At the r2SCAN+rVV10//rev-vdW-DF2 level, the reaction H2* → 2 H* on Ru(0001) precovered with 1.3 cymene per nm² (1.59 nm² cell, cymene: p-cymene) (remark: the same calculation in rev-vdW-DF2 missed its lab check on clean surfaces' barriers; any barrier to entering the layer is left out; the top lies below the separated reactants or products) shows a saddle-point energy with respect to the gaseous reactant of -0.64 eV.
According to RPBE//rev-vdW-DF2, the reaction MoCp(CO)2(NO)* → Mo(cyclo[CCHCHCHCH])(CO)2(NO)* + H* on Mo(110) precovered with 6.8 O per nm² (surface cell area 1.75 nm²) (remark: the barrier may be too high, as the path starts above the reactants' lowest state) has a saddle-point energy with respect to the gaseous reactant of -0.77 eV and a transition-state destabilisation relative to the clean surface, both energies referenced to the gas (positive = less stable) of 0.43 eV.
According to r2SCAN+rVV10//rev-vdW-DF2, the reaction AlH3(N(CH3)3)* → AlH3* + N(CH3)3* on Al-terminated RuAl(100) precovered with 22.3 Ru per nm² (surface cell area 1.07 nm²) (remark: the same calculation in rev-vdW-DF2 missed its lab check on clean surfaces' barriers; the layer has a lower arrangement that the search missed; the program warned about an electronic state; the layer is metastable) has a saddle-point energy with respect to the gaseous reactant of -4.30 eV and a transition-state destabilisation relative to the clean surface, both energies referenced to the gas (positive = less stable) of -2.85 eV.
At the RPBE//rev-vdW-DF2 level, the reaction Rh(EtCp)(CO)2* → Rh(cyclo[C(CHCH3)CHCHCHCH])(CO)2* + H* on Rh(111) precovered with 7.6 CO per nm² (1.57 nm² cell) (remark: any barrier to entering the layer is left out) shows a saddle-point energy with respect to the gaseous reactant of 1.51 eV.
At the optB88-vdW//rev-vdW-DF2 level, AlH(CH3)2* → AlH(CH3)* + CH3* on F-precovered, Al-terminated Al3Ti(110) (15.0 F/nm²) (surface cell area 1.4 nm²) (remark: the same calculation in rev-vdW-DF2 missed its lab check on clean surfaces' barriers; the layer has a lower arrangement that the search missed; the barrier may be too high, as the path starts above the reactants' lowest state; the saddle has no imaginary mode on a rigid slab; the surface itself rearranges; the layer rearranges into a higher form than its reference, and a lower one may exist; may include a further rebuilding of the surface; the saddle is mainly another motion than the bond's breaking) shows a saddle-point energy with respect to the gaseous reactant of 0.48 eV.
At the RPBE//rev-vdW-DF2 level, the reaction Al(C2H5)3* → Al(C2H5)2* + C2H5* on Al/Ni-terminated NiAl(110) precovered with 0.6 iPr-amd per nm² (1.64 nm² cell, iPr-amd: N,N'-diisopropylacetamidinate) shows a saddle-point energy with respect to the gaseous reactant of 0.57 eV.
According to RPBE//rev-vdW-DF2, the reaction Al(acac)(CH3)2* → Al(CH3)2* + acac* on Ni(111) (acac: acetylacetonate) (remark: DFT didn't follow the whole path) has a saddle-point energy with respect to the gaseous reactant of 1.99 eV.
According to r2SCAN+rVV10//rev-vdW-DF2, the reaction CoCp(CO)2* → Co(CO)2* + (Cp)* on Si-terminated CoSi2(111) precovered with 6.1 Co per nm² (surface cell area 1.49 nm²) (remark: the same calculation in rev-vdW-DF2 missed its lab check on clean surfaces' barriers; may include the slab's own magnetism; DFT didn't follow the whole path) has a saddle-point energy with respect to the gaseous reactant of -2.61 eV.
At the rev-vdW-DF2 level, dissociation of adsorbed SiH3Cl into SiH2Cl* and H* on the Ru/Si-terminated (110) surface of CsCl-type RuSi at an O precoverage of 13.4 nm⁻² (surface cell area 0.97 nm²) (remark: this method missed its lab check on clean surfaces' barriers; the layer has a lower arrangement that the search missed; the surface itself rearranges; counts from the reactant's rearranged layer; may include a further rebuilding of the surface) shows a saddle-point energy with respect to the gaseous reactant of 1.24 eV.
According to rev-vdW-DF2, Al(CH3)2Cl(ads) → Al(CH3)2(ads) + Cl(ads) on θ-CuAl2(001) (Al termination, I precoverage 6.8 nm⁻²) (surface cell area 1.46 nm²) (remark: this method missed its lab check on clean surfaces' barriers; the saddle has no imaginary mode on a rigid slab; the surface itself rearranges; any barrier to entering the layer is left out) has a saddle-point energy with respect to the gaseous reactant of 0.14 eV.
According to RPBE//rev-vdW-DF2, the reaction SiHCl3* → SiCl3* + H* on Si-terminated NbSi2(10-12) precovered with 7.8 CH3 per nm² (surface cell area 1.53 nm²) (remark: the surface itself rearranges; the layer rearranges into a higher form than its reference, and a lower one may exist; may include a further rebuilding of the surface; the saddle is mainly another motion than the bond's breaking) has a saddle-point energy with respect to the gaseous reactant of 2.15 eV.
At the rev-vdW-DF2 level, the reaction Ir(MeCp)(cod)* → Ir(MeCp)* + cod* on Ir(211) precovered with 5.5 H per nm² (1.82 nm² cell, cod: 1,5-cyclooctadiene) (remark: this method missed its lab check on clean surfaces' barriers; the barrier may be far too high, as the path may not begin at the reactant's lowest pose; a lower path may have been missed; any barrier to entering the layer is left out) shows a saddle-point energy with respect to the gaseous reactant of -2.24 eV.